Calculated properties

## Al5N2PSbAs (Cm)
SevenNet-l3i5 (machine-learned potential) results
polycrystalline shear modulus in the Voigt-Reuss-Hill approximation: 28.41 GPa
Young's modulus (Voigt–Reuss–Hill average): 74.84 GPa
Γ-point frequency of the computational cell's topmost phonon branch: 522.0 cm⁻¹
νH: 0.317
longitudinal sound velocity vl (polycrystalline): 5.310 km s⁻¹
isotropic aggregate VS: 2.748 km s⁻¹